Crystal; Symmetry; Case; Method; Result
ScZrSi; P31m; -; HSEsol; mean density of states in a window of roughly ±0.4 eV centred on EF 0.761 states/eV per atom
tetragonal Al2AgTi; P4/mmm; -; SCAN+rVV10; mean density of states in a window of roughly ±0.4 eV centred on EF 0.458 states/eV per atom
cubic CoMnSb; Fm-3m; Sb-site Ga (Ga_Sb) (site 1 of 2), 1-in-8 replacement; HSE12s; "mean density of states in a window of roughly ±0.4 eV centred on EF 0.390 states/eV per atom; spin polarization P close to the Fermi level -35.52 %; cell spin magnetic moment 48.4 μ_B; highest spin moment of any atom 4.605 μ_B"
tetragonal ordered Ni2Ge0.5Si0.5; P4mm; Ni-site Pt (Pt_Ni) (12-fold site), 1-in-16 replacement; HSE06; mean density of states in a window of roughly ±0.4 eV centred on EF 0.184 states/eV per atom
hexagonal Ru2B3; P63/mmc; B-site Ga (Ga_B) (3-fold site), with 4.17% gallium; PBEsol; mean density of states in a window of roughly ±0.4 eV centred on EF 0.224 states/eV per atom
orthorhombic Pt3TaCa2Ge4; C222; Ge-site Sb (Sb_Ge) (site 3 of 3), 1-in-12 replacement; vdW-DF3-opt2; mean density of states in a window of roughly ±0.4 eV centred on EF 0.440 states/eV per atom
Sc4CSb2; I4/mmm; -; r²SCAN+SOC; mean density of states in a window of roughly ±0.4 eV centred on EF 0.735 states/eV per atom
orthorhombic Sc3SiSe2; Immm; Se-site S (S_Se), with 10% sulfur; WC; mean density of states in a window of roughly ±0.4 eV centred on EF 0.352 states/eV per atom
hexagonal Mn2Ge; P63/mmc; -; vdW-DF-cx; "mean density of states in a window of roughly ±0.4 eV centred on EF 0.981 states/eV per atom; spin polarization P close to the Fermi level -12.32 %; highest spin moment of any atom 2.222 μ_B"
Y2PdGa7; C222; -; r²SCAN; mean density of states in a window of roughly ±0.4 eV centred on EF 0.285 states/eV per atom
AlTa3C2 MAX phase; -; Al-site Li (Li_Al), 1-in-8 replacement; PBEsol; mean density of states in a window of roughly ±0.4 eV centred on EF 0.278 states/eV per atom
cubic BiPdTi6; Pm-3; Bi-site Pb (Pb_Bi), 1-in-4 replacement; HSE06; mean density of states in a window of roughly ±0.4 eV centred on EF 0.662 states/eV per atom